Simulation summary

K$_4$WO$_5$ (I4, tetragonal) by r2SCAN meta-GGA → cell volume per atom 17.5 Å3/atom
TaSeS (R3m, rhombohedral), R3m ordering, 30% unlike pairs by r²SCAN+D3(BJ) → cell volume per atom 20.7 Å3/atom
GeBi$_2$S$_2$Te$_2$ (Imm2, orthorhombic) by r2SCAN meta-GGA → cell volume per atom 30.5 Å3/atom
Ti$_2$TaC (P6$_3$/mmc, hexagonal), under 15 GPa by r2SCAN meta-GGA → cell volume per atom 13.3 Å3/atom